First-principles data

- a free-standing (111) film of 5 cation layers cut from monoclinic (P21/c) Hf0.5Zr0.5O2, Hf and Zr in alternate planes, with 6 H2O taken up on each face per 49 Å² cell: LDA on r2SCAN+rVV10 geometries (remark: not checked against measurements) ΔE vs. bulk m-phase (P21/c) and free H2O at 0 K -385.7 meV per cation
- a free-standing (-111) film of 5 cation layers cut from monoclinic (P21/c) ZrO2, with 3 H2O taken up on each face per 44 Å² cell: LDA on r2SCAN+rVV10 geometries (remark: not checked against measurements) ΔE vs. bulk m-phase (P21/c) and free H2O at 0 K -105.7 meV per cation